Within r2SCAN+D3(BJ), the S(Br)^{0} defect in demicheleite-(Br) (bismuth sulfide bromide) (Pnma) (simulation box of 24 atoms) is found to have a cell spin magnetic moment of 0.998 Bohr magnetons and a maximum site-projected spin moment of 0.493 Bohr magnetons.
Within DFT-PBE, CoNi2PdGe2Si2 (Pm) is found to have a computed band gap of 0.0 eV.
Within DFT-PBEsol, the (010) face of cerium monosilicide (Pnma) (3.8-Å-thick slab) is found to have a surface energy of 1.3 J m⁻².
Within vdW-DF-cx, the P(S) defect in 1T-vanadium disulfide (substituted fraction x = 1/18) is found to have an electronic density of states near the Fermi level (within about 0.4 eV) of 0.625 states/eV per atom.
The (110) surface of NaTl (Pm-3m) (10.9 Å film) was studied in vdW-DF2, where its electronic density of states near the Fermi level (within about 0.2 eV) equals 0.565 states/eV per atom.
A sheet of Mo2SeTe3 (Pm) (2 layers) was studied in DFT-PBEsol (remark: doubtful), where its work function Φ equals 4.9 eV.
Within DFT-PBE, the (11-20) face of AlTaCSi (R3m) (9.2-Å-thick slab) is found to have a surface energy of 1.8 J m⁻².
Within DFT-PBE, the (10-11) face of Li2SnN2 (P-3m1) (7.6-Å-thick slab) is found to have a computed Eg^dir of 1.406 eV.
Within DFT-PBE, 4H-SiC (P63mc) (remark: doubtful: it includes the strain energy of another functional's geometry) is found to have a ΔHf of -0.3 eV/atom. In experiments on it, the formation enthalpy is -66.6 kJ/mol (4H).
Sn2Si3C2Ge3 (R3m) was studied in SevenNet-l3i5 (machine-learned potential) (remark: doubtful: it relaxed to a cell whose proportions differ from the given one's by over 8%), where its lowest zone-center optical phonon frequency (negative if imaginary) equals 32.65 cm-1.
Within revPBE, Sr3ZrHfSnO9 (Amm2) (remark: doubtful: it includes the strain energy of another functional's geometry) is found to have an alloy formation enthalpy from the Cmmm parent compounds Sr3ZrSn2O9 and Sr3ZrHf2O9 of -5.006 meV atom⁻¹.
rock salt zirconium mononitride (Fm-3m) was studied in DFT (LDA), where its electronic density of states near the Fermi level (within about 0.2 eV) equals 0.332 states/eV per atom and its average electron speed at the Fermi level equals 10.23 10⁵ m/s.
Within DFT-PBE, LuIn3 (Pm-3m) (remark: doubtful) is found to have an average electron speed at the Fermi level of 7.240 10⁵ m/s.
Within MACE-MPA-0 (machine-learned potential), the (010) face of Sc3InN4 (C2/m) (6.4-Å-thick slab) is found to have a surface energy of 2.0 J m⁻².
Within DFT-PBE, a neutral Al vacancy in RuAl2B6 (R-3m) (36-atom cell) is found to have an electronic density of states near the Fermi level (within about 0.4 eV) of 0.249 states/eV per atom.
Rb3AgCr2O8 (P-3m1) was studied in vdW-DF-cx, where its mean atomic volume equals 17 Å^3/atom.